{"compound": "Sr2HgOsO6", "space_group": "R3", "method": "r²SCAN shifted to the HSE06 gap", "calculated excess of the optical onset over the energy gap [eV]": 0.05, "photon energy hν at the 10 per micron onset of direct absorption [eV]": 1.47, "coefficient of direct absorption for 589 nm light [per μm]": 29, "photovoltaic efficiency limit of a 0.5 μm film from direct optical transitions [%]": 30.4}
{"compound": "K3Y2SbTe6", "space_group": "C2/m", "method": "r²SCAN+rVV10 shifted to the HSE06 gap", "calculated excess of the optical onset over the energy gap [eV]": 0.11, "photon energy hν at the 10 per micron onset of direct absorption [eV]": 2.60, "coefficient of direct absorption for 589 nm light [per μm]": 0.00, "photovoltaic efficiency limit of a 0.5 μm film from direct optical transitions [%]": 10.6}
{"compound": "Fr2GeP2", "space_group": "Ibam", "method": "r²SCAN+rVV10 shifted to the HSE06 gap", "calculated excess of the optical onset over the energy gap [eV]": 0.51, "photon energy hν at the 10 per micron onset of direct absorption [eV]": 2.63, "coefficient of direct absorption for 589 nm light [per μm]": 0.00, "photovoltaic efficiency limit of a 0.5 μm film from direct optical transitions [%]": 12.8}
{"compound": "MgHg2Te3", "space_group": "Cc", "method": "r²SCAN+rVV10 shifted to the HSE06 gap", "calculated excess of the optical onset over the energy gap [eV]": 0.04, "photon energy hν at the 10 per micron onset of direct absorption [eV]": 2.17, "coefficient of direct absorption for 589 nm light [per μm]": 8.9, "photovoltaic efficiency limit of a 0.5 μm film from direct optical transitions [%]": 30.4}